First-principles data

crystal	space group	system	functional	remark	result
3C-SiC	F-43m	Fe on the Si site (FeSi)	r2SCAN	-	net atomic charge of Fe from Bader analysis, defect charge state +2 1.12 e; net atomic charge of Fe from Bader analysis, defect charge state -1 1.20 e
FeCl2 surface with (10-14) orientation	-	top Fe atom (originally bonded to 5 Cl) carrying 1 H (the surface has 1 Cl fewer), 1.50 nm² slab cell	r2SCAN+rVV10	a structure isn't fully relaxed	Bader charge of the Fe atom 1.25 e; displacement of the Fe atom away from the surface -0.38 angstrom; minimum Fe-surface bond length 2.30 angstrom; number of unbroken bonds between the Fe atom and the surface 4